Compound; Space group; Theory; Magnetic moment [μB per atom]
KSr2LaGe2Se2S6; P21/m; PBEsol; 0.00